Simulation summary

| formula | case | functional | remark | segregation energy from the film's middle (negative if favorable) [eV per Ti] |
|---|---|---|---|---|
| vacuum-separated ZrO₂ (100) slab containing 6 cation planes and constructed from the non-centrosymmetric orthorhombic structure (space group Pca2_1) | polar axis c, 1×2 cell, bare, doped with 1 Ti for Zr per 51 Å² cell, dopants in the second cation layer | LDA on r²SCAN+rVV10 geometries | the same calculation in r2SCAN+rVV10 missed its lab check; the doped film is only metastable; includes the doped film's leaving its phase with the dopants in the middle | 0.469 |
| a free-standing (100) film of 6 cation layers cut from polar orthorhombic (Pca21) HfO2 | polar axis c, 1×2 cell, bare, doped with 1 Ti for Hf per 51 Å² cell, dopants in the outermost cation layer | PBEsol on r²SCAN+rVV10 geometries | the same calculation in r2SCAN+rVV10 missed its lab check; the doped film is only metastable with the dopants in the middle | -0.916 |
| vacuum-separated Hf₀.₅Zr₀.₅O₂ (001) slab containing 6 cation planes and constructed from the non-centrosymmetric orthorhombic structure (space group Pca2_1) | polar axis c, Hf and Zr in alternate planes, 1×2 cell, with 2 × (OH⁻ added on the positive face and H⁺ added on the negative face), doped with 1 Ti for Hf per 53 Å² cell, dopants in the outermost cation layer at the polarization's positive face | LDA on r²SCAN+rVV10 geometries | the same calculation in r2SCAN+rVV10 missed its lab check | -0.949 |